Simulation summary

Task: estimate the r2SCAN shifted to the HSE06 gap result for Cu10Te4S13 (Cm).
Answer: calculated absorption edge offset above Eg 0.31 eV, direct optical absorption onset E_onset at 10 μm⁻¹ 1.70 eV, 589 nm absorption coefficient due to k-conserving transitions 27 per μm and ideal solar cell efficiency for a 0.5 μm thick absorber with direct absorption only 23.4 %

Task: estimate the r2SCAN+rVV10 shifted to the HSE06 gap result for RbSc5Se8 (C2/m, #12).
Answer: calculated absorption edge offset above Eg 0.44 eV, direct optical absorption onset E_onset at 10 μm⁻¹ 2.80 eV, 589 nm absorption coefficient due to k-conserving transitions 0.079 per μm and ideal solar cell efficiency for a 0.5 μm thick absorber with direct absorption only 12.9 %

Task: estimate the r2SCAN+rVV10 shifted to the HSE06 gap result for Pb2CdUS6 (R3).
Answer: calculated absorption edge offset above Eg 0.12 eV, direct optical absorption onset E_onset at 10 μm⁻¹ 2.25 eV, 589 nm absorption coefficient due to k-conserving transitions 0.82 per μm and ideal solar cell efficiency for a 0.5 μm thick absorber with direct absorption only 19.5 %

Q: What does r2SCAN+rVV10 shifted to the HSE06 gap give for KCaAlTe3 (Cmcm, #63)?
A: The calculated absorption edge offset above Eg is 0.53 eV, the direct optical absorption onset E_onset at 10 μm⁻¹ is 3.82 eV, the 589 nm absorption coefficient due to k-conserving transitions is 0.37 per μm and the ideal solar cell efficiency for a 0.5 μm thick absorber with direct absorption only is 12.0 %.

Task: estimate the r2SCAN shifted to the HSE06 gap result for Sr2CaRhO6 (P21/c, #14).
Answer: calculated absorption edge offset above Eg 0.23 eV, direct optical absorption onset E_onset at 10 μm⁻¹ 1.80 eV, 589 nm absorption coefficient due to k-conserving transitions 39 per μm and ideal solar cell efficiency for a 0.5 μm thick absorber with direct absorption only 26.1 %

Task: estimate the r2SCAN+rVV10 shifted to the HSE06 gap result for TaIrSe4 (Cm, #8).
Answer: calculated absorption edge offset above Eg 0.19 eV, direct optical absorption onset E_onset at 10 μm⁻¹ 1.28 eV, 589 nm absorption coefficient due to k-conserving transitions 12 per μm and ideal solar cell efficiency for a 0.5 μm thick absorber with direct absorption only 24.0 %

Task: estimate the r2SCAN+rVV10 shifted to the HSE06 gap result for AgInSnSe3 (Cmcm).
Answer: calculated absorption edge offset above Eg 0.52 eV, direct optical absorption onset E_onset at 10 μm⁻¹ 2.06 eV, 589 nm absorption coefficient due to k-conserving transitions 14 per μm and ideal solar cell efficiency for a 0.5 μm thick absorber with direct absorption only 22.2 %

Task: estimate the r2SCAN+rVV10 shifted to the HSE06 gap result for Sn3TeSeS (P21/m, #11).
Answer: calculated absorption edge offset above Eg 0.62 eV, direct optical absorption onset E_onset at 10 μm⁻¹ 1.75 eV, 589 nm absorption coefficient due to k-conserving transitions 30 per μm and ideal solar cell efficiency for a 0.5 μm thick absorber with direct absorption only 10.9 %

Q: What does r2SCAN+U shifted to the HSE06 gap give for Mn6O5F7 (P1, #1)?
A: The calculated absorption edge offset above Eg is 0.20 eV, the direct optical absorption onset E_onset at 10 μm⁻¹ is 2.49 eV, the 589 nm absorption coefficient due to k-conserving transitions is 0.45 per μm and the ideal solar cell efficiency for a 0.5 μm thick absorber with direct absorption only is 17.8 %.

Q: What does r2SCAN shifted to the HSE06 gap give for Cs2AgF8 (C2/m, #12)?
A: The calculated absorption edge offset above Eg is 0.04 eV, the direct optical absorption onset E_onset at 10 μm⁻¹ is 1.78 eV, the 589 nm absorption coefficient due to k-conserving transitions is 14 per μm and the ideal solar cell efficiency for a 0.5 μm thick absorber with direct absorption only is 28.9 %.

Task: estimate the r2SCAN+rVV10 shifted to the HSE06 gap result for Rb3Er3PuS8 (R-3m) (remark: 4f levels left out).
Answer: calculated absorption edge offset above Eg 0.22 eV, direct optical absorption onset E_onset at 10 μm⁻¹ 4.04 eV, 589 nm absorption coefficient due to k-conserving transitions 0.00 per μm and ideal solar cell efficiency for a 0.5 μm thick absorber with direct absorption only 16.5 %

Task: estimate the r2SCAN shifted to the HSE06 gap result for Cs2NiPu3O12 (R-3m, #166).
Answer: calculated absorption edge offset above Eg 0.04 eV, direct optical absorption onset E_onset at 10 μm⁻¹ 2.34 eV, 589 nm absorption coefficient due to k-conserving transitions 0.00 per μm and ideal solar cell efficiency for a 0.5 μm thick absorber with direct absorption only 17.9 %

Task: estimate the r2SCAN shifted to the HSE06 gap result for marcasite-type NiSe2.
Answer: calculated absorption edge offset above Eg 0.23 eV, direct optical absorption onset E_onset at 10 μm⁻¹ 1.87 eV, 589 nm absorption coefficient due to k-conserving transitions 27 per μm and ideal solar cell efficiency for a 0.5 μm thick absorber with direct absorption only 23.5 %

Task: estimate the r2SCAN shifted to the HSE06 gap result for K2AgCr2O8·2H2O (P-1, #2).
Answer: calculated absorption edge offset above Eg 0.03 eV, direct optical absorption onset E_onset at 10 μm⁻¹ 2.32 eV, 589 nm absorption coefficient due to k-conserving transitions 0.00 per μm and ideal solar cell efficiency for a 0.5 μm thick absorber with direct absorption only 7.6 %

Task: estimate the r2SCAN+rVV10 shifted to the HSE06 gap result for Tl3YNp2Se6 (C2/m, #12).
Answer: calculated absorption edge offset above Eg 0.55 eV, direct optical absorption onset E_onset at 10 μm⁻¹ 2.33 eV, 589 nm absorption coefficient due to k-conserving transitions 0.00 per μm and ideal solar cell efficiency for a 0.5 μm thick absorber with direct absorption only 12.1 %

Q: What does r2SCAN shifted to the HSE06 gap with spin–orbit coupling give for BiS2 (C2/m, #12)?
A: The calculated absorption edge offset above Eg is 0.13 eV, the direct optical absorption onset E_onset at 10 μm⁻¹ is 1.72 eV, the 589 nm absorption coefficient due to k-conserving transitions is 25 per μm and the ideal solar cell efficiency for a 0.5 μm thick absorber with direct absorption only is 30.5 %.

Task: estimate the r2SCAN+rVV10 shifted to the HSE06 gap result for KAu3SeS (P3m1).
Answer: calculated absorption edge offset above Eg 0.61 eV, direct optical absorption onset E_onset at 10 μm⁻¹ 2.68 eV, 589 nm absorption coefficient due to k-conserving transitions 0.00 per μm and ideal solar cell efficiency for a 0.5 μm thick absorber with direct absorption only 10.2 %

Task: estimate the r2SCAN shifted to the HSE06 gap result for AgSnSbS4 (Imma).
Answer: calculated absorption edge offset above Eg 1.12 eV, direct optical absorption onset E_onset at 10 μm⁻¹ 1.73 eV, 589 nm absorption coefficient due to k-conserving transitions 7.4 per μm and ideal solar cell efficiency for a 0.5 μm thick absorber with direct absorption only 4.1 %

Q: What does r2SCAN shifted to the HSE06 gap give for Cs2RbOsO4 (C2)?
A: The calculated absorption edge offset above Eg is 0.16 eV, the direct optical absorption onset E_onset at 10 μm⁻¹ is 4.05 eV, the 589 nm absorption coefficient due to k-conserving transitions is 0.94 per μm and the ideal solar cell efficiency for a 0.5 μm thick absorber with direct absorption only is 10.0 %.

Task: estimate the r2SCAN+rVV10 shifted to the HSE06 gap result for Ra2CdAs2 (Cmc21, #36).
Answer: calculated absorption edge offset above Eg 0.21 eV, direct optical absorption onset E_onset at 10 μm⁻¹ 2.00 eV, 589 nm absorption coefficient due to k-conserving transitions 12 per μm and ideal solar cell efficiency for a 0.5 μm thick absorber with direct absorption only 21.2 %

Q: What does r2SCAN+rVV10 shifted to the HSE06 gap give for Ba2ScInTe5 (Cmc21)?
A: The calculated absorption edge offset above Eg is 0.10 eV, the direct optical absorption onset E_onset at 10 μm⁻¹ is 2.37 eV, the 589 nm absorption coefficient due to k-conserving transitions is 5.7 per μm and the ideal solar cell efficiency for a 0.5 μm thick absorber with direct absorption only is 27.8 %.

Task: estimate the r2SCAN+rVV10 shifted to the HSE06 gap result for C21H14BrNO (P-1, #2).
Answer: calculated absorption edge offset above Eg 0.03 eV, direct optical absorption onset E_onset at 10 μm⁻¹ 2.41 eV, 589 nm absorption coefficient due to k-conserving transitions 0.00 per μm and ideal solar cell efficiency for a 0.5 μm thick absorber with direct absorption only 13.2 %

Q: What does r2SCAN shifted to the HSE06 gap give for LaBi2O4F (P4/mmm, #123)?
A: The calculated absorption edge offset above Eg is 0.47 eV, the direct optical absorption onset E_onset at 10 μm⁻¹ is 3.99 eV, the 589 nm absorption coefficient due to k-conserving transitions is 0.00 per μm and the ideal solar cell efficiency for a 0.5 μm thick absorber with direct absorption only is 9.3 %.

Q: What does r2SCAN+U shifted to the HSE06 gap give for orthorhombic Ca3Mn2O7 (Cmc21, #36)?
A: The calculated absorption edge offset above Eg is 0.14 eV, the direct optical absorption onset E_onset at 10 μm⁻¹ is 3.05 eV, the 589 nm absorption coefficient due to k-conserving transitions is 0.00 per μm and the ideal solar cell efficiency for a 0.5 μm thick absorber with direct absorption only is 6.8 %.

Task: estimate the r2SCAN shifted to the HSE06 gap result for Ba4Nb2TcO12 (R3m, #160).
Answer: calculated absorption edge offset above Eg 0.07 eV, direct optical absorption onset E_onset at 10 μm⁻¹ 1.62 eV, 589 nm absorption coefficient due to k-conserving transitions 0.00 per μm and ideal solar cell efficiency for a 0.5 μm thick absorber with direct absorption only 12.6 %

Task: estimate the r2SCAN shifted to the HSE06 gap result for Tb3CuSnSe7 (P63) (remark: 4f levels left out).
Answer: calculated absorption edge offset above Eg 0.26 eV, direct optical absorption onset E_onset at 10 μm⁻¹ 2.73 eV, 589 nm absorption coefficient due to k-conserving transitions 0.20 per μm and ideal solar cell efficiency for a 0.5 μm thick absorber with direct absorption only 16.5 %

Task: estimate the r2SCAN shifted to the HSE06 gap result for Ca3Al2P4 (C2/c, #15).
Answer: calculated absorption edge offset above Eg 0.71 eV, direct optical absorption onset E_onset at 10 μm⁻¹ 2.92 eV, 589 nm absorption coefficient due to k-conserving transitions 0.019 per μm and ideal solar cell efficiency for a 0.5 μm thick absorber with direct absorption only 8.6 %

Q: What does r2SCAN shifted to the HSE06 gap give for RbK3Cd2Sn2 (Pm, #6)?
A: The calculated absorption edge offset above Eg is 0.34 eV, the direct optical absorption onset E_onset at 10 μm⁻¹ is 1.56 eV, the 589 nm absorption coefficient due to k-conserving transitions is 49 per μm and the ideal solar cell efficiency for a 0.5 μm thick absorber with direct absorption only is 5.8 %.

Q: What does r2SCAN shifted to the HSE06 gap give for Mg2SnSiP4 (I-4, #82)?
A: The calculated absorption edge offset above Eg is 0.48 eV, the direct optical absorption onset E_onset at 10 μm⁻¹ is 3.02 eV, the 589 nm absorption coefficient due to k-conserving transitions is 0.00 per μm and the ideal solar cell efficiency for a 0.5 μm thick absorber with direct absorption only is 7.2 %.

Q: What does r2SCAN+rVV10 shifted to the HSE06 gap give for RbKGeI4 (I4mm)?
A: The calculated absorption edge offset above Eg is 0.00 eV, the direct optical absorption onset E_onset at 10 μm⁻¹ is 1.66 eV, the 589 nm absorption coefficient due to k-conserving transitions is 16 per μm and the ideal solar cell efficiency for a 0.5 μm thick absorber with direct absorption only is 32.9 %.

Q: What does r2SCAN+rVV10 shifted to the HSE06 gap give for C30H30N4O8 (P-1)?
A: The calculated absorption edge offset above Eg is 0.01 eV, the direct optical absorption onset E_onset at 10 μm⁻¹ is 3.82 eV, the 589 nm absorption coefficient due to k-conserving transitions is 0.00 per μm and the ideal solar cell efficiency for a 0.5 μm thick absorber with direct absorption only is 9.3 %.

Q: What does r2SCAN+rVV10 shifted to the HSE06 gap give for Ba4As2O (P21/m, #11)?
A: The calculated absorption edge offset above Eg is 0.25 eV, the direct optical absorption onset E_onset at 10 μm⁻¹ is 1.95 eV, the 589 nm absorption coefficient due to k-conserving transitions is 19 per μm and the ideal solar cell efficiency for a 0.5 μm thick absorber with direct absorption only is 25.8 %.